First-principles data

r²SCAN+rVV10//rev-vdW-DF2 run on reaction Al(hfac)(CH3)* → Al(hfac)* + CH3* on Rh(100), hfac: hexafluoroacetylacetonate (remark: the same calculation in rev-vdW-DF2 missed its lab check) finished: forward activation barrier from the adsorbed reactant = 0.65 eV
rev-vdW-DF2 run on the reaction Ta((CH3)3CN)(HN(CH3)2)(N(CH3)2)2N* → Ta((CH3)3CN)(N(CH3)2)2N* + HN(CH3)2* on N-terminated ε-TaN(10-11) (remark: this method missed its lab check) finished: forward activation barrier from the adsorbed reactant = 0.39 eV
r²SCAN+rVV10//rev-vdW-DF2 run on the reaction SiBr3CH3* → SiBr3* + CH3* on Mo/Si-terminated tetragonal MoSi2(110) (remark: the same calculation in rev-vdW-DF2 missed its lab check) finished: forward activation barrier from the adsorbed reactant = 1.85 eV, TS energy vs. gas-phase reactant = -0.34 eV
optB88-vdW//rev-vdW-DF2 run on reaction Ni(Me-amd)2* → Ni(Me-amd)* + Me-amd* on Ni/Si-terminated NiSi(111) precovered with 7.8 Ni per nm², 1.54 nm² cell, Me-amd: N,N'-dimethylacetamidinate (remark: the same calculation in rev-vdW-DF2 missed its lab check on clean surfaces' barriers; the surface itself rearranges; the saddle has no imaginary mode on a rigid slab) finished: forward activation barrier from the adsorbed reactant = 0.58 eV
r²SCAN+rVV10//rev-vdW-DF2 run on the reaction HCOOH* → HCOO* + H* on Mo(110) precovered with 1.7 (CH3)3CN per nm², 1.75 nm² cell (remark: the same calculation in rev-vdW-DF2 missed its lab check on clean surfaces' barriers; further bonds break past the saddle) finished: forward activation barrier from the adsorbed reactant = 0.44 eV, Ea,rev (from separately adsorbed products) = 1.84 eV
optB88-vdW//rev-vdW-DF2 run on reaction chd* → cyclo[CH2CHCHCHCHCH]* + H* on Ru(0001) precovered with 11.8 F per nm², 1.02 nm² cell, chd: 1,3-cyclohexadiene (remark: the same calculation in rev-vdW-DF2 missed its lab check on clean surfaces' barriers; includes a transfer of charge that depends on the cell, and is probably overstated; the barrier may be too low, as DFT didn't follow the whole path) finished: forward activation barrier from the adsorbed reactant = 0.78 eV
optB88-vdW//rev-vdW-DF2 run on process Hf(NH3)F2(a) → Hf(NH2)(HF)F(a) at the Hf/N-terminated HfN(100) surface (remark: the same calculation in rev-vdW-DF2 missed its lab check; the path's real top is probably higher; probably too high; only an estimate, as no saddle converged) finished: forward activation barrier from the adsorbed reactant = 2.62 eV
optB88-vdW//rev-vdW-DF2 run on the reaction AlH(CH3)2* → AlH(CH3)* + CH3* on Al-terminated θ-CuAl2(001) precovered with 1.1 iPr-amd per nm², 1.83 nm² cell, iPr-amd: N,N'-diisopropylacetamidinate (remark: the same calculation in rev-vdW-DF2 missed its lab check on clean surfaces' barriers) finished: forward activation barrier from the adsorbed reactant = 0.27 eV, Ea,rev (from separately adsorbed products) = 0.29 eV, TS energy vs. gas-phase reactant = -1.38 eV
optB88-vdW//rev-vdW-DF2 run on decomposition of adsorbed Ir(Me-amd)(CO)2 into Ir(CH3NC(CH3)NCH2)(CO)2* plus H* on iridium ((111) facet) preloaded with 5.0 C2H5 per square nanometre, 1.61 nm² cell, Me-amd: N,N'-dimethylacetamidinate (remark: the same calculation in rev-vdW-DF2 missed its lab check on clean surfaces' barriers) finished: forward activation barrier from the adsorbed reactant = 0.89 eV, TS energy vs. gas-phase reactant = -0.41 eV, transition-state destabilization relative to the clean surface, both energies referenced to the gas (positive = less stable) = 2.43 eV
optB88-vdW//rev-vdW-DF2 run on the reaction SiI3* → SiI2* + I* on Si-terminated Mo5Si3(110) (remark: the same calculation in rev-vdW-DF2 missed its lab check; the barrier may be too low, as DFT didn't follow the whole path; the saddle is mainly another motion than the bond's breaking) finished: forward activation barrier from the adsorbed reactant = 0.06 eV
optB88-vdW//rev-vdW-DF2 run on surface reaction CH3OH(ads) → CH2OH(ads) + H(ads) on ScSi(010) with mixed Sc/Si termination (c < a < b) (remark: the same calculation in rev-vdW-DF2 missed its lab check) finished: forward activation barrier from the adsorbed reactant = 1.18 eV, TS energy vs. gas-phase reactant = 0.18 eV
RPBE//rev-vdW-DF2 run on reaction Pt(CH3C(O)CHC(CH2)O)(acac)* → Pt(acac)* + CH3C(O)CHC(CH2)O* on Si-terminated PtSi(011) (axes b < a < c), acac: acetylacetonate finished: forward activation barrier from the adsorbed reactant = 0.29 eV
RPBE//rev-vdW-DF2 run on NO* → N* + O* on the Si-terminated HfSi(210) surface (b < c < a setting) finished: forward activation barrier from the adsorbed reactant = 0.48 eV
r²SCAN+rVV10//rev-vdW-DF2 run on reaction Ni(EtCp)2* → Ni(cyclo[C(CHCH3)CHCHCHCH])(EtCp)* + H* on Al/Ni-terminated NiAl(110) precovered with 2.4 (EtCp) per nm², 1.64 nm² of surface per periodic cell (remark: the same calculation in rev-vdW-DF2 missed its lab check on clean surfaces' barriers; the barrier may be too high, as the path starts above the reactants' lowest state; the layer rearranges into a higher form than its reference, and a lower one may exist; the search may have missed a lower arrangement of the layer) finished: forward activation barrier from the adsorbed reactant = 1.58 eV, TS energy vs. gas-phase reactant = 0.62 eV, transition-state destabilization relative to the clean surface, both energies referenced to the gas (positive = less stable) = 0.53 eV
r²SCAN+rVV10//rev-vdW-DF2 run on reaction Ru(C6H6)(chd)* → Ru(cyclo[CCHCHCHCHCH])(chd)* + H* on Al-terminated RuAl(100) precovered with 6.2 CH3 per nm², 1.61 nm² cell, chd: 1,3-cyclohexadiene (remark: the same calculation in rev-vdW-DF2 missed its lab check on clean surfaces' barriers; the barrier may be too high, as the path starts above the reactants' lowest state) finished: forward activation barrier from the adsorbed reactant = 2.23 eV, TS energy vs. gas-phase reactant = 1.34 eV
RPBE//rev-vdW-DF2 run on formation of IrF5* and F* from IrF6* on the Al/Ir-terminated IrAl(110) slab with Al preadsorbed at an areal density of 3.9 nm⁻², 1.02 nm² of surface per periodic cell (remark: an adsorbed state may be short-lived; it may split as it lands; only an estimate, as no saddle converged; the top lies below the separated reactants or products) finished: forward activation barrier from the adsorbed reactant = -0.11 eV
optB88-vdW//rev-vdW-DF2 run on reaction CH4* → CH3* + H* on Si-terminated IrSi(011) (axes b < a < c) precovered with 8.9 CH3 per nm², 1.57 nm² of surface per periodic cell (remark: the same calculation in rev-vdW-DF2 missed its lab check on clean surfaces' barriers; the layer rearranges into a lower form than its reference; the layer has a lower arrangement that the search missed; counts from the reactant's rearranged layer; the top may be too high, as its layer is in a higher form than the reactant's) finished: forward activation barrier from the adsorbed reactant = 2.02 eV
r²SCAN+rVV10//rev-vdW-DF2 run on reaction ZrCp2Cl2* → ZrCpCl2* + (Cp)* on Si-terminated ZrSi2(021) (axes c < a < b) (remark: the same calculation in rev-vdW-DF2 missed its lab check; the barrier may be far too high, as the path may not begin at the reactant's lowest pose; the saddle is mainly another motion than the bond's breaking) finished: forward activation barrier from the adsorbed reactant = 0.97 eV, TS energy vs. gas-phase reactant = -0.12 eV
RPBE//rev-vdW-DF2 run on reaction Si(CH3)(OC(CH3)(CHC(CH3)(O)))* → acac* + SiCH3* on Pt(111), acac: acetylacetonate finished: forward activation barrier from the adsorbed reactant = 0.66 eV
optB88-vdW//rev-vdW-DF2 run on CH3C(O)CHCCH2* → CH3CCHCCH2* + O* step on the (001) face of Al/Cu-terminated η2-CuAl, indexed with b < c < a (remark: the same calculation in rev-vdW-DF2 missed its lab check; the surface itself rearranges) finished: forward activation barrier from the adsorbed reactant = 0.78 eV, TS energy vs. gas-phase reactant = -2.67 eV
rev-vdW-DF2 run on the reaction CH3CH(CH3)NCHCH* → CH3CH(CH3)N* + C2H2* on Al-terminated Ni2Al3(10-11) (remark: this method missed its lab check) finished: forward activation barrier from the adsorbed reactant = 1.29 eV
r²SCAN+rVV10//rev-vdW-DF2 run on the reaction H2* → 2 H* on Al/Co-terminated CoAl(110) precovered with 14.3 Al per nm², 0.91 nm² cell (remark: the same calculation in rev-vdW-DF2 missed its lab check on clean surfaces' barriers; an adsorbed state may be short-lived; the slab's lower magnetic state isn't used) finished: forward activation barrier from the adsorbed reactant = 0.63 eV
RPBE//rev-vdW-DF2 run on Si3H8* ⟶ SiH3SiH2* + SiH3* on Co/Si-terminated CoSi(100) with a CH2CHCH2 areal density of 3.4 per nm², 1.17 nm² of surface per periodic cell (remark: the layer rearranges into a higher form than its reference, and a lower one may exist; it may split as it lands; the barrier may be far too high, as the path may not begin at the reactant's lowest pose; a lower path, on which other bonds change too, may exist; the reactant is unbound in this method, so this means little) finished: forward activation barrier from the adsorbed reactant = 2.37 eV
RPBE//rev-vdW-DF2 run on the reaction (CH3)2NNH2* → CH3N(CH2)NH2* + H* on Co(0001) finished: forward activation barrier from the adsorbed reactant = 1.00 eV, TS energy vs. gas-phase reactant = 0.91 eV
optB88-vdW//rev-vdW-DF2 run on the reaction NiCl2* → NiCl* + Cl* on Ni-terminated δ-Ni2Si(100) (axes b < a < c) precovered with 5.7 Cl per nm², 1.05 nm² cell (remark: the same calculation in rev-vdW-DF2 missed its lab check on clean surfaces' barriers; an adsorbed state may be short-lived; it may split as it lands; the saddle has no imaginary mode on a rigid slab) finished: forward activation barrier from the adsorbed reactant = 0.68 eV
optB88-vdW//rev-vdW-DF2 run on Mo(PF3)3* → Mo(PF3)2* + PF3* on the Mo/N-terminated β-Mo2N(001) surface (remark: the same calculation in rev-vdW-DF2 missed its lab check; an earlier saddle may be higher; further bonds break past the saddle) finished: forward activation barrier from the adsorbed reactant = 0.36 eV
r²SCAN+rVV10//rev-vdW-DF2 run on SiH3Cl* → SiH2Cl* + H* on F-precovered, Si-terminated TaSi2(10-12) (15.7 F/nm²), 1.53 nm² of surface per periodic cell (remark: the same calculation in rev-vdW-DF2 missed its lab check on clean surfaces' barriers; the surface itself rearranges; the layer rearranges into a lower form than its reference; an adsorbed state may be short-lived; it may split as it lands; the layer has a lower arrangement that the search missed; counts from the reactant's rearranged layer; the top may be too high, as its layer is in a higher form than the reactant's; the search may have missed a lower arrangement of the layer; may include a further rebuilding of the surface; the saddle is mainly another motion than the bond's breaking) finished: forward activation barrier from the adsorbed reactant = 0.99 eV
RPBE//rev-vdW-DF2 run on reaction Ti(CH3)Cl3* → Ti(CH3)Cl2* + Cl* on Al-terminated γ-TiAl(110) precovered with 8.8 H per nm², 1.37 nm² of surface per periodic cell finished: forward activation barrier from the adsorbed reactant = 0.37 eV, TS energy vs. gas-phase reactant = -0.99 eV, transition-state destabilization relative to the clean surface, both energies referenced to the gas (positive = less stable) = -0.28 eV
r²SCAN+rVV10//rev-vdW-DF2 run on the reaction Ni(CH2CHCH2)(Cp)* → Ni(CH2CHCH2)* + (Cp)* on Si-terminated NiSi2(111) precovered with 5.2 I per nm², 1.15 nm² cell (remark: the same calculation in rev-vdW-DF2 missed its lab check on clean surfaces' barriers; DFT didn't follow the whole path) finished: forward activation barrier from the adsorbed reactant = 0.92 eV
r²SCAN+rVV10//rev-vdW-DF2 run on the reaction Si3H8* → SiH3SiHSiH3* + H* on Si-terminated tetragonal WSi2(112) precovered with 14.5 F per nm², 1.24 nm² cell (remark: the same calculation in rev-vdW-DF2 missed its lab check on clean surfaces' barriers; the surface itself rearranges; the layer rearranges into a lower form than its reference; the layer has a lower arrangement that the search missed; counts from the reactant's rearranged layer; the top may be too high, as its layer is in a higher form than the reactant's; may include a further rebuilding of the surface) finished: forward activation barrier from the adsorbed reactant = 0.56 eV
r²SCAN+rVV10//rev-vdW-DF2 run on reaction Ti(CH3)2Cp2* → Ti(CH3)Cp2* + CH3* on Si/Ti-terminated C54-TiSi2(131) (axes a < b < c) (remark: the same calculation in rev-vdW-DF2 missed its lab check; the barrier may be too low, as DFT didn't follow the whole path) finished: forward activation barrier from the adsorbed reactant = 0.33 eV, TS energy vs. gas-phase reactant = -1.67 eV
RPBE//rev-vdW-DF2 run on reaction TiBr4* → TiBr3* + Br* on Al-terminated Al3Ti(110) precovered with 7.1 CH3 per nm², 1.4 nm² of surface per periodic cell (remark: an adsorbed state may be short-lived; the layer has a lower arrangement that the search missed; the search may have missed a lower arrangement of the layer; the layer is metastable; getting through the layer probably has a higher barrier; the reactant is unbound in this method, so this means little) finished: forward activation barrier from the adsorbed reactant = 3.48 eV